Calculated properties

When C2 Li1 Lu1 O6 (space group R$\bar{3}$) is calculated with WC, the atomic volume is 10 Å3/atom.

We ran BLYP on Ni1 Ru1 Zn2 (space group P4/mmm) and found that its atomic volume is 14 Å3/atom.